DFT results

According to PBEsol ΔSCF on r2SCAN+rVV10 geometries, a C atom (in C4H10AlO4; bonded to 3 H and C; one of 2 alike) of the adsorbed product of the step O-AlMe(OiPr)* + O3 → O-Al(OiPr)(CH2-OOOH)* (earlier: AlMe2(OiPr) monomer binds at O-H and loses Me as CH4) on (101) face of alpha-cristobalite SiO2 carrying 4.9 hydroxyls per square nanometre as single silanols (coverage 0.61 per nm²) (remark: not checked against measurements; the product may have lower forms) has a core-level C 1s binding-energy shift (relative to C bonded to 3 H and C in gaseous AlMe2(OiPr)) of -0.38 eV.